{"compound": "magnesium cadmium mercury telluride (MgCd₂HgTe₄)", "space_group": "Pm, No. 6", "system": "at 4 GPa", "method": "PBEsol", "cell volume per atom [Å3/atom]": 31}
{"compound": "hafnium zirconium nitride (Hf₃ZrN₂)", "space_group": "Amm2, No. 38", "method": "optB86b-vdW", "cell volume per atom [Å3/atom]": 15}
{"compound": "TaW₅Mo₂ intermetallic", "space_group": "I4/mmm, No. 139", "method": "SCAN+rVV10", "cell volume per atom [Å3/atom]": 16}
{"compound": "CuGaSeTe", "space_group": "I212121", "method": "r²SCAN+rVV10+SOC", "cell volume per atom [Å3/atom]": 24}
{"compound": "zirconium tin oxide (ZrSn₇O₁₆)", "space_group": "P1, No. 1", "method": "PBEsol", "remark": "doubtful: the cell isn't fully relaxed", "cell volume per atom [Å3/atom]": 11}
{"compound": "magnesium zinc oxide (MgZnO₂)", "space_group": "P3m1, No. 156", "system": "2 + 2 superlattice", "method": "rigid-ion Morse (force field)", "cell volume per atom [Å3/atom]": 12}
{"compound": "cesium cadmium hydride (Cs₃CdH₅)", "space_group": "I4/mcm, No. 140", "method": "r2SCAN", "cell volume per atom [Å3/atom]": 25}
{"compound": "W₂Ga intermetallic", "space_group": "Fmmm, No. 69", "method": "r2SCAN", "cell volume per atom [Å3/atom]": 15}
{"compound": "KHClI", "space_group": "Pm", "method": "LDA", "cell volume per atom [Å3/atom]": 32}
{"compound": "CsNdS2", "space_group": "R-3m", "method": "SevenNet-l3i5 (machine-learned potential)", "cell volume per atom [Å3/atom]": 32}
{"compound": "Sr2IrCd", "space_group": "Cm", "system": "+2.25% biaxial strain in the (001) plane", "method": "MACE-MPA-0 (machine-learned potential)", "cell volume per atom [Å3/atom]": 38}
{"compound": "ZnNa₂SiS₂Se₂", "space_group": "Fmm2, No. 42", "system": "+1.2% biaxial strain in the (010) plane", "method": "SCAN+rVV10", "cell volume per atom [Å3/atom]": 24}